Calculated properties

Sc4AuAsSe2 (P2/m) by r²SCAN → ΔHf -1.48 eV per atom
orthorhombic Co7Ni3 (#38) by r²SCAN → ΔHf 0.00 eV per atom
Y2Pd3AlGe4 (P-4m2) by r²SCAN → ΔHf -0.78 eV per atom
Pt3CuGa (C2/c) by r²SCAN → ΔHf -0.39 eV per atom
Fe3Pt5 (Cmmm) by r²SCAN → ΔHf -0.32 eV per atom
monoclinic C12H15NO5 (#4) by r²SCAN+rVV10 → ΔHf -0.32 eV per atom
tetragonal NbMoRu (#129) by r²SCAN → ΔHf -0.11 eV per atom
tetragonal SrZrN2 (#141) by r²SCAN → ΔHf -1.35 eV per atom